First-principles data

Q: What does dielectric-dependent r²SCAN hybrid on r²SCAN geometries give for the interstitial-type Frank partial dislocation in boron monophosphide [F-43m, cubic] (Burgers vector 1/3⟨111⟩, line along ⟨110⟩, fault plane (111), core structure: 5/7 ring, with every atom fourfold, dipole array with cores 16 Å apart) (remark: not checked against measurements; the cell has little or no gap, so it may not be converged; an electronic state is unsure)?
A: The line energy (core, elastic and stacking fault parts, mean of the B and P cores) is 2.324 eV/Å.

Q: What does HSE06 on r²SCAN+rVV10 geometries give for HfO2 (Pca2₁) doped with Ti at 6.25% of the cation sublattice ((111) film, ε_xx = ε_yy = -1%, single SQS cell (Hf30Ti2O64)) (remark: not checked against measurements)?
A: The calculated band gap (counting any defect levels) is 4.71 eV.

Task: estimate the HSE06 result for the Cl(P) defect in zinc blende gallium monophosphide [F-43m, cubic] (minimum-energy configuration at every charge state) (remark: not checked against measurements).
Answer: change in formation energy at a hydrostatic volume change of -1.5% (charge 0) 37 meV, change in formation energy at a hydrostatic volume change of +1.5% (charge 0) -44 meV, change in formation energy at -2% biaxial strain in the (001) plane in the most favourable orientation (charge 0) -270 meV, change in formation energy at +2% biaxial strain in the (001) plane in the most favourable orientation (charge 0) -214 meV, change in formation energy at -1% strain under uniaxial stress along [110] in the most favourable orientation (charge 0) -129 meV and change in formation energy at +1% strain under uniaxial stress along [110] in the most favourable orientation (charge 0) -56 meV

Q: What does B2GP-PLYP-D3(BJ)//ωB97X-D3(BJ) give for the gas-phase ion-pair formation e⁻ + CHF3 → CF3⁺ + H⁻ + e⁻ (remark: not checked against measurements)?
A: The thermochemical threshold energy at 0 K is 12.98 eV.

Task: estimate the RPBE ΔSCF on r²SCAN+rVV10 geometries result for a surface Ni atom (bonded to 5 Si, and to In of the adsorbate; 0.1 Å below the adsorbate-free surface's top heavy atom) beside intact adsorbed InMe3 on bare NiSi(010), in the setting Pnma, whose b is the shortest axis (coverage 0.89 per nm²) (remark: its lab check passed, but had no case like this; the thin slab distorts; the surface is metastable, as it has a lower form; partly dissociated, with a bond stretched by over 18%; its calibration, in a metal, may not carry over; at best metastable, as a reacted form is lower).
Answer: core-level Ni 2p3/2 binding energy (from the Fermi level, calibrated to one measured line) 853.13 eV

Task: estimate the r²SCAN+rVV10 result for hydroxylated α-Al2O3(0001) with 15.3 bridging OH/nm², after adsorption of 5.8 HF/nm² (1.37 nm^2 surface supercell) (remark: a rebuilt layer, which a real surface needn't reach).
Answer: number of broken back bonds in the cell 16

Q: What does r2SCAN give for one N atom replacing one O atom in amorphous In-Zn oxide (In:Zn atomic ratio 1:3) (O site, first shell in the undefected cell: 2 Zn at 1.99, 2.02 Å + 2 In at 2.13, 2.30 Å) (remark: a learned potential made the glass; not checked against measurements, and a related check on crystals missed; a single hole may be bound too weakly; one site in one model; the holes would rather be in the valence band)?
A: The effective correlation energy U is 0.43 eV.

Q: What does optB88-vdW//rev-vdW-DF2 give for the reaction cod* → cyclo[CCH2CH2CHCHCH2CH2CH]* + H* on Ir(211) (cod: 1,5-cyclooctadiene) (remark: not checked against measurements)?
A: The reaction energy (each species adsorbed separately) is -0.26 eV.